HSE gives B<sub>N</sub>–N<sub>B</sub> in h-BN (at the measured lattice, charge +1, spin 1/2, about Cs symmetry, nucleus: N with 1 N at 1.34 Å and 2 B at 1.38 to 1.55 Å, part of the defect, 1.34 Å from the atom with the most spin) an isotropic ¹⁴N hyperfine coupling a of 11.3 MHz, an axial ¹⁴N hyperfine coupling b (A∥ = a + 2b) of 17.7 MHz, a quadrupole coupling eQVzz/h of ¹⁴N of -3.73 MHz, a field-gradient asymmetry η of 0.89, a net spin on the atom (in its Voronoi cell) of 0.315 electrons and a net s spin on the atom (in its PAW sphere) of 0.008 electrons.
PBEsol on HSE06 geometries gives As<sub>N</sub>–Ca<sub>Ga</sub> in GaN (charge +2, spin 1/2, about C1 symmetry, nucleus: N with 4 Ga at 1.94 to 1.97 Å, 3.28 Å from the atom with the most spin) an isotropic ¹⁴N hyperfine coupling a of 7.38 MHz, an axial ¹⁴N hyperfine coupling b (A∥ = a + 2b) of 3.16 MHz, a quadrupole coupling eQVzz/h of ¹⁴N of 0.44 MHz and a net spin on the atom (in its Voronoi cell) of 0.064 electrons.
HSE gives Ca<sub>Al</sub>–O<sub>N</sub> in AlN (charge +1, spin 1/2, about C1 symmetry, nucleus: N with 4 Al at 1.85 to 1.91 Å, 2.81 Å from the atom with the most spin) an isotropic ¹⁴N hyperfine coupling a of 3.38 MHz, an axial ¹⁴N hyperfine coupling b (A∥ = a + 2b) of 3.19 MHz, a quadrupole coupling eQVzz/h of ¹⁴N of -0.13 MHz, a field-gradient asymmetry η of 0.52, a net spin on the atom (in its Voronoi cell) of 0.055 electrons and a net s spin on the atom (in its PAW sphere) of 0.002 electrons.